Computed values

Calculations on La substituting for U in UCoAs2 (P4/nmm) (1 in 8) with PBEsol yield a lattice constant a of 3.926 Å, a cell parameter along the c axis of 8.913 Å, an average of the 12 shortest interatomic distances from the doping site of 3.036 Å and a relative variation of the volume per atom of 1.807 %.